Simulation summary

tetragonal CaCuCN in P4/nmm by DFT (r2SCAN) => DOS near EF (about ±0.2 eV) 0.350 states/eV per atom
tetragonal SnHg4Se4Te in I-4m2 by r²SCAN+SOC => DOS near EF (about ±0.2 eV) 0.165 states/eV per atom
cubic TiMn2Ga in Fm-3m, +1.2% biaxial strain in the (001) plane by MGGAC (remark: doubtful) => DOS near EF (about ±0.2 eV) 0.685 states/eV per atom, average band velocity magnitude at EF 4.255 10⁵ m/s, spin polarization ratio near the Fermi energy -32.11 %, largest atomic spin magnetic moment 3.421 μ_B
ScCo4Zn in F-43m by DFT (PBEsol) => DOS near EF (about ±0.2 eV) 1.278 states/eV per atom, spin polarization ratio near the Fermi energy -64.03 %, Voigt–Reuss–Hill shear modulus 57.68 GPa, polycrystalline Young's modulus (Hill) 154.7 GPa, elastic stiffness constant C11 216.8 GPa, elastic stiffness constant C12 134.1 GPa
rhombohedral LaAgO3 in R-3c by M11-L => DOS near EF (about ±0.2 eV) 0.197 states/eV per atom
orthorhombic CdPb3Te4 in Pmm2, on the lattice of CdHg3Te4 by DFT (r2SCAN) => DOS near EF (about ±0.2 eV) 0.321 states/eV per atom
cubic Sc6Al2CN in Fm-3m, +2.4% uniaxial strain along [111] by MS1 => DOS near EF (about ±0.2 eV) 0.328 states/eV per atom, strain energy Es 5.550 meV/atom, axial stress under uniaxial loading (tensile positive) 4.517 GPa
tetragonal NbRu2Pt in P4/mmm by AM05 => DOS near EF (about ±0.2 eV) 0.816 states/eV per atom, average band velocity magnitude at EF 4.455 10⁵ m/s
Au2TiAl in Fm-3m, on the lattice of Zr2TiAl by DFT (PBEsol) => DOS near EF (about ±0.2 eV) 0.678 states/eV per atom, average band velocity magnitude at EF 3.660 10⁵ m/s
Ag2ZnGeSeTe3 in Cm, on the lattice of Ag2CdGeSeTe3 by OFR2 => DOS near EF (about ±0.2 eV) 0.102 states/eV per atom
hexagonal Sc3CuIn3Si2 in P-62m by hybrid DFT (HSE06) => DOS near EF (about ±0.2 eV) 0.418 states/eV per atom
tetragonal TiRh2Al3 in P4/mmm by HISS => DOS near EF (about ±0.2 eV) 0.268 states/eV per atom
tetragonal MgTiGa2 in P4/mmm by DFT-LDA => DOS near EF (about ±0.2 eV) 0.384 states/eV per atom, average band velocity magnitude at EF 5.200 10⁵ m/s
rhombohedral Ti3C2 in R3m by v2-sregTM => DOS near EF (about ±0.2 eV) 0.636 states/eV per atom
hexagonal IrCu3 in P-6m2 by HISS+SOC => DOS near EF (about ±0.2 eV) 0.378 states/eV per atom
cubic TiMoNiAl in F-43m by optB88-vdW => DOS near EF (about ±0.2 eV) 1.226 states/eV per atom, average band velocity magnitude at EF 2.171 10⁵ m/s, Voigt–Reuss–Hill shear modulus 52.73 GPa, polycrystalline Young's modulus (Hill) 142.8 GPa, elastic stiffness constant C11 229.3 GPa, elastic stiffness constant C12 129.4 GPa
Ge9C in R3m, +1.6% uniaxial strain along [0001] by GFN1-xTB (tight binding) => DOS near EF (about ±0.2 eV) 0.120 states/eV per atom, strain energy Es 1.933 meV/atom, axial stress under uniaxial loading (tensile positive) 1.811 GPa
tetragonal LaNiPdAs2 in I-4m2 by DFT-LDA => DOS near EF (about ±0.2 eV) 0.383 states/eV per atom
C15 TiCo2 in Fd-3m, +1% biaxial strain in the (110) plane by rSCAN => DOS near EF (about ±0.2 eV) 1.363 states/eV per atom
cubic Pt3Al in Pm-3m, +1.6% biaxial strain in the (110) plane, other dimensions held by hybrid DFT (HSE06) => DOS near EF (about ±0.2 eV) 0.580 states/eV per atom, average band velocity magnitude at EF 4.491 10⁵ m/s, strain energy Es 12.29 meV/atom, mean in-plane normal stress in the tension-positive convention 8.240 GPa
rhombohedral BaSrPdGa in R3m, at 4 GPa by DFT (PBEsol) => DOS near EF (about ±0.2 eV) 0.898 states/eV per atom, average band velocity magnitude at EF 3.168 10⁵ m/s
rhombohedral Nb2WMo4 in R3m by HSEsol => DOS near EF (about ±0.2 eV) 0.372 states/eV per atom
orthorhombic TiNiAl4 in Amm2 by r²SCAN+rVV10 => DOS near EF (about ±0.2 eV) 0.506 states/eV per atom, Drude ħω_p (rms average over x, y and z) 4.058 eV, direction-averaged ρλ 13.88 10⁻¹⁶ Ω m²
cubic SrPt4In in F-43m by DFT (r2SCAN) => DOS near EF (about ±0.2 eV) 0.322 states/eV per atom, Drude ħω_p (rms average over x, y and z) 3.821 eV, direction-averaged ρλ 20.18 10⁻¹⁶ Ω m²